Computed values

- alpha-MgH2 in P42/mnm, at 1.5 GPa: PET-OMAD-S (machine-learned potential) softest optical mode frequency at q = 0 (negative if unstable) 127.6 cm-1